Computed values

| formula | symmetry | case | functional | frequency below which heat is carried in 100 nm grains (50%) [cm-1] | frequency below which heat is carried in 100 nm grains (90%) [cm-1] |
|---|---|---|---|---|---|
| SrMgSi | No. 62 | at 300 K | r²SCAN | 65 | 196 |